DFT results

r²SCAN gives ordered Fe3Sn0.5Ge0.5 (space group P4/mmm, No. 123) a maximum local moment m_max of 2.74 Bohr magnetons, a magnetic polarization J of 1.74 T, an abs((N_↑ − N_↓)/(N_↑ + N_↓)) at EF of 40 % and a FM stabilisation energy against the most favourable competing order of 37 meV per magnetic atom.

r²SCAN predicts that Nb6WBi (space group P4/nmm) has a B0 of 98 GPa.

r²SCAN gives YCu2Si (yttrium copper silicide) (space group I4/mmm, No. 139) a heat of formation of -0.30 eV atom⁻¹.

r²SCAN predicts that the (100) surface of CoNiGe (space group Pnma) has a surface energy γ of 1.46 J/m2.